First-principles data

When C₄PdPtRb₄(010) surface in C2/m, monoclinic (slab thickness = 8.0 Å) is calculated with PBEsol, the electron affinity is 1.82 eV.
When the (11-20) surface of Pb2SSe in P3m1 (10.4 Å film) is calculated with optB88-vdW, the electron affinity is 4.12 eV.
We ran HSE06@PBE on AlF₄Li(110) surface in P-43m, cubic (slab thickness = 5.9 Å) and found that its electron affinity is 2.61 eV.
We ran PBEsol on fluorite-type BaCl₂(111) surface (slab thickness = 8.5 Å) and found that its electron affinity is 1.63 eV.
In the lab, BN (cubic, F-43m) shows an electron affinity of -0.3 eV. When w-BN(11-20) surface (slab thickness = 5.1 Å) is calculated with HSEsol, the electron affinity is 2.20 eV.
We ran optB88-vdW on scheelite LaNbO₄(001) surface (slab thickness = 11.5 Å) and found that its electron affinity is 3.04 eV.
When AsPSnZn(010) surface in Cc, monoclinic (slab thickness = 4.1 Å) is calculated with r2SCAN, the electron affinity is 4.21 eV.
We ran PBE on CaO₆V₂(110) surface in C2/m, monoclinic (slab thickness = 3.4 Å) and found that its electron affinity is 4.47 eV.
When the (100) surface of In2GaP3 in I-4m2 (6.1 Å film) is calculated with PBE+D3(BJ), the electron affinity is 4.66 eV.
When S₃Sc₂(010) surface in C2/m, monoclinic (slab thickness = 21.9 Å) is calculated with r2SCAN+rVV10, the electron affinity is 4.30 eV.
When scheelite-type CaO₄W(001) surface (slab thickness = 5.8 Å) is calculated with PBEsol, the electron affinity is 3.24 eV.
When the (110) surface of AsGa (F-43m) is measured, the electron affinity is 4.13 eV (single crystal, (110) face, 298 K, cleaved surface, from ionisation energy minus band gap). When zincblende AsGa(110) surface (slab thickness = 6.0 Å) is calculated with PBEsol, the electron affinity is 4.86 eV.
When a nanosheet of GeSe₄Sn in C2/m, monoclinic (N = 2 layers) is calculated with r2SCAN, the electron affinity is 5.66 eV.
We ran PBEsol+D3(BJ) on In₂S₂Se(100) surface in C2, monoclinic (slab thickness = 4.9 Å) and found that its electron affinity is 5.29 eV.
When a nanosheet of CdCl2-type Cl₂Co in R-3m, rhombohedral (N = 2 layers) is calculated with rev-vdW-DF2, the electron affinity is 6.27 eV.
We ran PBEsol+D3 on CuPt-ordered As₂GaIn(11-20) surface (slab thickness = 8.3 Å) and found that its electron affinity is 3.77 eV.